Computed values

[r2SCAN+rVV10] slab model of the tetragonal HfO2 (101) surface (P42/nmc, free-standing, 8 cation layers), indexing cell: 3.6 × 3.6 × 5.2 Å, surface substitution: O → 2 F, count on each face: 4 per 45 Å² cell (remark: not checked against measurements; it may have no barrier to the lower form; only metastable): mean F–cation distance for 2-fold cation-coordinated F inside the film = 2.15 Å, mean Bader partial charge of 2-fold cation-coordinated F in the film interior = -0.78 e